Simulation summary

Sc4In4AlGaN10 (Pm) by DFT (r2SCAN) → formation energy -0.94 eV atom⁻¹